DFT-PBEsol predicts that grain-boundary diffusion of Zn along the Σ11 (113)[1-10] symmetric tilt boundary of fcc Rh (remark: the same calculation in r2SCAN missed its lab check) has an excess energy of Zn on a substitutional site over the most favorable Zn configuration there of 0.00 eV and an energy of substitutional Zn paired with an Rh-site vacancy, relative to the lowest-energy Zn state there of 1.60 eV.
TASK predicts that a Si dangling bond with N_3 back-bonding and an added O, near the Si3N4/GaN interface on the polar faces (depth 1.0 Å in a-Si3N4 from interface 2 with the N face (000-1) of GaN) (remark: one site in one model; one charge is only metastable; a lower structure may be missing; the passivant also bonds to other atoms; the same calculation in HSE06 missed its lab check) has an Et − Ev (0/-1), GaN of 0.11 eV.